fluorinated (110) surface of rutile SnO2 with 4.7 terminal and 4.7 bridging F atoms per nm², surface Sn atom (bonded to 5 O, and to O of the adsorbate; 1.9 Å below the adsorbate-free surface's top heavy atom) beside reacted MoO2Cl2 (turned into Cl2FMoO2 (with F from the slab, on F and Sn)), adsorbed at an areal density of 0.78/nm²
functional: r2SCAN+rVV10
remark: other products may be lower
shortest Sn–O bond: 2.09 Å
maximum Sn–O bond length: 2.10 Å
Sn–O bond length to the adsorbate: 1.95 Å